Simulation summary

Calculations on a (1 0 0) slab of Pb4CdS3Se2 (I4mm) (slab thickness = 4.2 Å) with TPSS yield an electron affinity of 3.18 eV. With MACE-MPA-0 (machine-learned potential), we obtain for a (1 0 0) slab of Ru3Ir (Pmmn) (slab thickness = 4.3 Å) a surface energy of 2.56 J/m². With DFT-HSE06, we obtain for a neutral vacant Pt site (Va_Pt) (next to 12 Pt) in Pt7Ge (Fm-3m) (32-atom cell, Pt-rich growth conditions) (remark: doubtful: it includes the strain energy of another functional's geometry) a formation energy of 0.94 eV. With WC, we obtain for a slab cut parallel to the (001) plane of Ti2Rh3 (t ≈ 8 Å, outermost Rh atoms replaced with Ir) a density of states within about 0.2 eV of the Fermi level of 0.960 states/eV per atom. Calculations on Ba2Cd2Se3SO16 (P1) with DFT-PBEsol yield an electron effective mass of 0.51 electron masses. With mBEEF, we obtain for AlGa5PAs2Sb3 (Cm) (remark: doubtful: it includes the strain energy of another functional's geometry) an energy of mixing from Ga6PAs2Sb3 and Al6PAs2Sb3 in the Cm structure of 10.55 meV/atom. Calculations on a (1 1 0) slab of ScZr4Co5 (P4/mmm) (slab thickness = 8.9 Å) with DFT-PBEsol yield a surface energy of 1.69 J/m². Calculations on Pt incorporated on the Ag sublattice (Pt_Ag) in Ba4Rh2Ag (I-42d) (1 out of 4) with DFT-r2SCAN yield a density of states within about 0.4 eV of the Fermi level of 0.445 states/eV per atom. With r2SCAN+SOC, we obtain for Bi substituting for Si in Zr2TaSi2 (P4/mbm) (25% Bi) (remark: doubtful: the average over energy may be far from the value at the Fermi level itself, and can even change the other way) a density of states within about 0.4 eV of the Fermi level of 0.407 states/eV per atom. Calculations on AlGaS2I2 (Pc) with rVV10 yield a volume of 29.6 Å³ per atom. With DFT-PBEsol, we obtain for Pd incorporated on the Cu sublattice (Pd_Cu) (site 1 of 7) in Ni5Cu7 (P3m1) (Pd doping level: 4.76%) a lattice constant a of 2.491 Å, a lattice constant c of 24.57 Å, a mean distance from the doped site to its 12 nearest neighbours of 2.523 Å and a change in volume per atom of 1.094 %. With SCAN+rVV10, we obtain for a (1 1 1) slab of Y3Al (Pm-3m) (slab thickness = 8.2 Å) a work function of 3.60 eV. Calculations on F incorporated on the O sublattice (F_O) (site 1 of 3) in YIrO5 (C2/c) (1 out of 20) with DFT (LDA) yield a density of states within about 0.4 eV of the Fermi level of 0.602 states/eV per atom. Calculations on a (1 0 0) slab of Sc4SiSe3 (I4/mmm) (slab thickness = 13.5 Å) with DFT-r2SCAN yield a density of states within about 0.2 eV of the Fermi level of 0.458 states/eV per atom. Calculations on VPd2NiGe2 (P21/m) with HSEsol yield a calculated band gap of 0.00 eV. Calculations on a 2D form of MgSnSi2O6 (R3) (2-layer slab) with r2SCAN-L (remark: doubtful) yield an ionization energy of 3.57 eV.